Relaxed structures from a DFT study of the MnP-type PtSi(010) / 7 atomic planes of N-terminated rock-salt TiN(111) / MnP-type PtSi(010) junction

They can include metastable forms and reference structures, such as a clean host or a free molecule. Learned potentials proposed many of the starting structures, and made any amorphous part.

One of the parted halves (42 Pt and 42 Si atoms), relaxed in r2SCAN with the first 36 atoms held:
84
Lattice="8.0945 0 0 -3.1969 12.414 0 0 0 46" pbc="T T F"
Pt 1.062 0.041 6.5
Pt 6.785 1.647 6.5
Si 4.397 1.814 6.5
Si 1.071 2.481 6.5
Pt 5.393 4.179 6.5
Pt 3.021 5.785 6.5
Si 0.634 5.952 6.5
Si 5.402 6.619 6.5
Pt 1.629 8.317 6.5
Pt -0.743 9.923 6.5
Si 4.964 10.09 6.5
Si 1.638 10.757 6.5
Pt 2.78 1.587 8.303
Si 7.103 3.284 8.303
Si 3.776 3.951 8.303
Pt 1.389 4.118 8.303
Pt -0.983 5.725 8.303
Si 3.339 7.422 8.303
Si 0.012 8.089 8.303
Pt 5.719 8.256 8.303
Pt 3.347 9.863 8.303
Si -0.425 11.56 8.303
Si 4.343 12.227 8.303
Pt 1.956 12.394 8.303
Pt 1.062 0.041 10.106
Pt 6.785 1.647 10.106
Si 4.397 1.814 10.106
Si 1.071 2.481 10.106
Pt 5.393 4.179 10.106
Pt 3.021 5.785 10.106
Si 0.634 5.952 10.106
Si 5.402 6.619 10.106
Pt 1.629 8.317 10.106
Pt -0.743 9.923 10.106
Si 4.964 10.09 10.106
Si 1.638 10.757 10.106
Pt 2.78 1.609 11.916
Si 7.099 3.297 11.893
Si 3.768 3.957 11.9
Pt 1.367 4.12 11.904
Pt -0.984 5.747 11.916
Si 3.335 7.435 11.894
Si 0.004 8.095 11.9
Pt 5.698 8.258 11.904
Pt 3.346 9.885 11.916
Si -0.429 11.573 11.893
Si 4.335 12.233 11.9
Pt 1.934 12.396 11.904
Pt 1.064 0.034 13.691
Pt 6.794 1.646 13.661
Si 4.406 1.819 13.723
Si 1.067 2.471 13.715
Pt 5.395 4.172 13.69
Pt 3.03 5.784 13.662
Si 0.642 5.957 13.723
Si 5.398 6.61 13.715
Pt 1.63 8.31 13.69
Pt -0.734 9.922 13.662
Si 4.973 10.095 13.723
Si 1.634 10.748 13.715
Pt 2.824 1.624 15.522
Si 7.097 3.315 15.508
Si 3.749 3.953 15.521
Pt 1.351 4.084 15.484
Pt -0.939 5.761 15.522
Si 3.333 7.453 15.508
Si -0.016 8.091 15.521
Pt 5.682 8.222 15.484
Pt 3.391 9.9 15.522
Si -0.43 11.591 15.508
Si 4.315 12.229 15.521
Pt 1.918 12.361 15.484
Pt 6.853 1.587 17.059
Pt 5.442 4.094 17.098
Pt 3.089 5.725 17.059
Pt 1.678 8.232 17.098
Pt -0.675 9.863 17.059
Pt -2.086 12.37 17.098
Si 4.495 1.896 17.322
Si 1.005 2.373 17.275
Si 0.732 6.034 17.321
Si 5.336 6.511 17.274
Si 5.062 10.172 17.322
Si 1.572 10.65 17.275

One of the parted halves (52 N, 42 Pt, 42 Si and 39 Ti atoms), relaxed in r2SCAN with the first 36 atoms held:
175
Lattice="8.0945 0 0 -3.1969 12.414 0 0 0 46" pbc="T T F"
Si 4.177 0.203 35.296
Pt 1.789 0.369 35.296
Pt 7.512 1.976 35.296
Si 3.74 3.674 35.296
Si 0.413 4.341 35.296
Pt 6.12 4.507 35.296
Pt 3.748 6.114 35.296
Si -0.024 7.812 35.296
Si 4.744 8.479 35.296
Pt 2.356 8.645 35.296
Pt -0.016 10.252 35.296
Si 4.306 11.95 35.296
Pt 5.794 0.43 37.098
Pt 3.422 2.037 37.098
Si 1.034 2.203 37.098
Si 5.802 2.87 37.098
Pt 2.03 4.568 37.098
Pt -0.342 6.175 37.098
Si 5.365 6.341 37.098
Si 2.039 7.008 37.098
Pt -1.734 8.706 37.098
Pt 3.989 10.313 37.098
Si 1.601 10.479 37.098
Si -1.725 11.146 37.098
Si 4.177 0.203 38.901
Pt 1.789 0.369 38.901
Pt 7.512 1.976 38.901
Si 3.74 3.674 38.901
Si 0.413 4.341 38.901
Pt 6.12 4.507 38.901
Pt 3.748 6.114 38.901
Si -0.024 7.812 38.901
Si 4.744 8.479 38.901
Pt 2.356 8.645 38.901
Pt -0.016 10.252 38.901
Si 4.306 11.95 38.901
N 3.212 0.709 19.234
N 6.072 1.669 19.223
N 0.858 2.624 19.233
N 3.722 3.582 19.247
N 6.582 4.542 19.25
N -0.497 10.252 19.245
N 2.366 11.204 19.235
N -2.852 12.16 19.231
N 1.364 5.493 19.252
N 4.227 6.446 19.27
N -1.006 7.396 19.263
N 1.867 8.345 19.267
N 4.73 9.295 19.26
Ti 4.91 0.396 19.98
Ti -0.324 1.35 19.965
Ti 2.552 2.308 19.997
Ti 5.416 3.266 20.002
Ti 0.186 4.218 19.986
Ti 3.056 5.17 20.02
Ti 5.915 6.129 20.029
Ti 0.686 7.081 20.012
Ti 3.558 8.032 20.034
Ti -1.672 8.991 20.015
Ti 1.192 9.94 20.003
Ti 4.062 10.9 19.986
Ti -1.154 11.857 19.991
N 6.758 0.054 21.512
N 1.546 1.014 21.527
N 4.399 1.975 21.537
N 7.263 2.931 21.52
N 2.05 3.896 21.541
N 0.691 11.512 21.546
N 4.908 4.846 21.562
N -0.311 5.803 21.557
N 2.557 6.75 21.58
N 5.424 7.697 21.581
N 0.19 8.661 21.574
N 3.066 9.602 21.565
N -2.154 10.552 21.556
Ti 6.121 1.667 22.617
Ti 0.883 2.623 22.634
Ti 1.384 5.468 22.623
Ti 2.401 11.197 22.628
Ti -2.788 12.186 22.628
Ti 3.276 0.718 22.698
Ti 3.805 3.566 22.714
Ti 6.621 4.519 22.706
Ti 4.288 6.41 22.738
Ti -0.975 7.389 22.679
Ti 1.922 8.328 22.72
Ti 4.769 9.308 22.699
Ti -0.452 10.257 22.667
N -0.188 1.343 23.831
N 4.993 0.383 23.879
N 2.658 2.278 23.918
N 5.518 3.244 23.943
N 0.305 4.203 23.855
N 3.168 5.157 23.931
N 0.818 7.064 23.916
N -1.559 8.973 23.93
N 1.337 9.958 23.923
N 4.188 10.848 23.874
N -1.046 11.847 23.914
N 6.048 6.105 23.969
N 3.692 8.022 23.971
Ti 6.808 0.046 24.944
Ti 7.236 2.833 25.088
Ti 2.112 3.865 25.106
Ti -0.287 5.841 25.133
Ti 1.526 1.062 25.228
Ti 4.448 1.971 25.226
Ti 5.439 7.665 25.238
Ti 0.26 8.688 25.194
Ti 0.761 11.51 25.226
Ti 5.059 4.816 25.324
Ti 2.574 6.7 25.289
Ti 3.078 9.628 25.293
Ti -2.1 10.565 25.271
N -2.854 12.163 26.06
N 0.859 2.694 26.203
N 4.281 6.408 26.196
N 1.928 8.352 26.158
N -0.425 10.26 26.154
N 3.267 0.718 26.291
N 6.151 1.549 26.259
N 3.719 3.525 26.317
N 6.845 4.456 26.294
N 1.32 5.329 26.307
N 2.504 11.357 26.303
N -0.849 7.409 26.377
N 4.801 9.258 26.382
Si 0.329 4.103 27.118
Si 6.231 0.243 27.43
Si 2.957 0.395 27.952
Si 3.723 3.794 28.038
Si -0.349 7.836 28.003
Si 4.436 8.772 28.007
Pt -2.656 12.247 28.102
Pt 3.692 6.428 28.219
Pt 1.974 8.677 28.282
Pt -0.289 10.46 28.287
Pt 5.84 4.689 28.374
Pt -0.043 3.498 29.307
Si 1.071 1.509 29.606
Pt 3.437 1.987 29.679
Pt -1.925 8.61 29.715
Pt 5.787 0.329 29.831
Si 1.501 10.538 29.781
Si 5.788 2.81 29.852
Si 1.98 7.008 29.919
Pt 2.283 4.654 29.962
Pt -0.386 6.266 30.004
Si 5.264 6.323 29.966
Pt 3.931 10.252 29.954
Si -1.851 11.105 29.987
Si 4.178 0.209 31.617
Si 3.767 3.631 31.609
Si 0.455 4.388 31.597
Pt 1.799 0.356 31.738
Pt 7.491 1.982 31.667
Si -0.047 7.849 31.716
Si 4.703 8.487 31.682
Pt -0.032 10.256 31.704
Si 4.224 11.974 31.669
Pt 6.102 4.494 31.818
Pt 2.305 8.629 31.785
Pt 3.78 6.132 31.851
Si 1.024 2.209 33.446
Pt 5.782 0.423 33.474
Pt 3.435 2.039 33.478
Si 5.813 2.844 33.514
Pt 2.034 4.522 33.487
Pt -0.305 6.16 33.495
Si 5.409 6.35 33.546
Si 2.025 6.992 33.527
Pt -1.736 8.698 33.477
Pt 3.99 10.321 33.499
Si 1.592 10.483 33.49
Si -1.735 11.132 33.521
